First-principles data

At the r²SCAN level, Ru2GaSr6O12 [C2/m] shows a mean Sr Bader volume of 16.4 Å^3, a mean Ga Bader volume of 6.7 Å^3, a mean Ru Bader volume of 9.8 Å^3 and a mean O Bader volume of 13.6 Å^3.
According to r²SCAN, FeHf2Sc [Cmcm] has a compression modulus of 94 GPa.